DFT results

At the DFT-r2SCAN level, CuPuSnS3 in #11 shows a valence band effective density of states Nv at 300 K of 7.9e+19 cm^-3, a splitting between the top valence band and the next same-spin band of 0.00 eV and an energy offset to the valence-band maximum of the other spin channel of 0.61 eV.
According to r2SCAN+U, CrSn2V3(PO4)6 in #1 has a valence band effective density of states Nv at 300 K of 1e+21 cm^-3, a splitting between the top valence band and the next same-spin band of 0.00 eV and an energy offset to the valence-band maximum of the other spin channel of 1.39 eV.
At the r2SCAN+U level, KNa2Ni2O4 in #14 shows a valence band effective density of states Nv at 300 K of 9.1e+20 cm^-3, a splitting between the top valence band and the next same-spin band of 0.00 eV and an energy offset to the valence-band maximum of the other spin channel of 0.07 eV.
At the DFT-r2SCAN level, RbEuP4O12 in #14 shows a valence band effective density of states Nv at 300 K of 7.9e+20 cm^-3, a splitting between the top valence band and the next same-spin band of 0.00 eV and an energy offset to the valence-band maximum of the other spin channel of 0.20 eV.
According to r2SCAN+U, NaTiVCl6 in C2/c has a valence band effective density of states Nv at 300 K of 6.1e+20 cm^-3, a splitting between the top valence band and the next same-spin band of 0.00 eV and an energy offset to the valence-band maximum of the other spin channel of 2.25 eV.
According to r2SCAN+U, Gd2W2O7 in #88 has a valence band effective density of states Nv at 300 K of 1.8e+20 cm^-3, a splitting between the top valence band and the next same-spin band of 0.04 eV and an energy offset to the valence-band maximum of the other spin channel of 2.80 eV.
At the r2SCAN+rVV10 level, CsNpTe2 in #166 shows a valence band effective density of states Nv at 300 K of 7.4e+18 cm^-3, a splitting between the top valence band and the next same-spin band of 0.32 eV and an energy offset to the valence-band maximum of the other spin channel of 1.12 eV.
According to DFT-r2SCAN, BiAmO2Cl2 in #99 has a valence band effective density of states Nv at 300 K of 1.6e+21 cm^-3, a splitting between the top valence band and the next same-spin band of 0.00 eV and an energy offset to the valence-band maximum of the other spin channel of 1.35 eV.
At the DFT-r2SCAN level, V5Se2S6 in C2/m shows a valence band effective density of states Nv at 300 K of 1.1e+20 cm^-3, a splitting between the top valence band and the next same-spin band of 0.18 eV and an energy offset to the valence-band maximum of the other spin channel of 0.32 eV.
According to r2SCAN+U, Ni2CoMn3(PO4)6 in #1 has a valence band effective density of states Nv at 300 K of 1.8e+20 cm^-3, a splitting between the top valence band and the next same-spin band of 0.73 eV and an energy offset to the valence-band maximum of the other spin channel of 0.86 eV.
At the r2SCAN+U+rVV10 level, TlMnSn2Cl8 in #2 shows a valence band effective density of states Nv at 300 K of 3.4e+19 cm^-3, a splitting between the top valence band and the next same-spin band of 0.30 eV and an energy offset to the valence-band maximum of the other spin channel of 0.00 eV.
According to DFT-r2SCAN, LiNp5S8 in #1 has a valence band effective density of states Nv at 300 K of 3e+20 cm^-3, a splitting between the top valence band and the next same-spin band of 0.01 eV and an energy offset to the valence-band maximum of the other spin channel of 1.46 eV.
According to r2SCAN+U+rVV10, CrI2·2H2O in #12 has a valence band effective density of states Nv at 300 K of 2.1e+20 cm^-3, a splitting between the top valence band and the next same-spin band of 1.14 eV and an energy offset to the valence-band maximum of the other spin channel of 1.62 eV.
According to r2SCAN+rVV10, Rb3PaPu3S8 in #166 has a valence band effective density of states Nv at 300 K of 3.2e+20 cm^-3, a splitting between the top valence band and the next same-spin band of 0.58 eV and an energy offset to the valence-band maximum of the other spin channel of 2.45 eV.
At the r2SCAN+rVV10 level, C16H14Br2CuN2O4 in #15 shows a valence band effective density of states Nv at 300 K of 1.6e+20 cm^-3, a splitting between the top valence band and the next same-spin band of 0.00 eV and an energy offset to the valence-band maximum of the other spin channel of 0.05 eV.
At the DFT-r2SCAN level, Pu2O5 in C2/c shows a valence band effective density of states Nv at 300 K of 3e+19 cm^-3, a splitting between the top valence band and the next same-spin band of 0.54 eV and an energy offset to the valence-band maximum of the other spin channel of 1.61 eV.
At the r2SCAN+U level, SrW2O6 in #12 shows a valence band effective density of states Nv at 300 K of 3.1e+20 cm^-3, a splitting between the top valence band and the next same-spin band of 0.15 eV and an energy offset to the valence-band maximum of the other spin channel of 2.33 eV.
At the r2SCAN+U level, Ca3Fe2(SeO3)6 in #167 shows a valence band effective density of states Nv at 300 K of 1.3e+21 cm^-3, a splitting between the top valence band and the next same-spin band of 0.00 eV and an energy offset to the valence-band maximum of the other spin channel of 0.01 eV.
At the DFT-r2SCAN level, CsCr3S5 in #12 shows a valence band effective density of states Nv at 300 K of 1.9e+20 cm^-3, a splitting between the top valence band and the next same-spin band of 0.07 eV and an energy offset to the valence-band maximum of the other spin channel of 0.23 eV.
According to r2SCAN+U, Nd2Co(SO4)2(TeO3)2 in #2 has a valence band effective density of states Nv at 300 K of 5e+20 cm^-3, a splitting between the top valence band and the next same-spin band of 0.06 eV and an energy offset to the valence-band maximum of the other spin channel of 0.09 eV.
At the r2SCAN+rVV10 level, Li2SrPuBr8 in #2 shows a valence band effective density of states Nv at 300 K of 1.5e+20 cm^-3, a splitting between the top valence band and the next same-spin band of 0.03 eV and an energy offset to the valence-band maximum of the other spin channel of 0.10 eV.
According to r2SCAN+U, Fe2OF3 in #38 has a valence band effective density of states Nv at 300 K of 1.4e+21 cm^-3, a splitting between the top valence band and the next same-spin band of 2.43 eV and an energy offset to the valence-band maximum of the other spin channel of 1.43 eV.
At the DFT-HSE06 level, La11V4O26 in P-1 shows a valence band effective density of states Nv at 300 K of 3.6e+20 cm^-3.
At the r2SCAN+U level, MgAl2VO6 in #1 shows a valence band effective density of states Nv at 300 K of 1.1e+21 cm^-3, a splitting between the top valence band and the next same-spin band of 1.35 eV and an energy offset to the valence-band maximum of the other spin channel of 1.38 eV.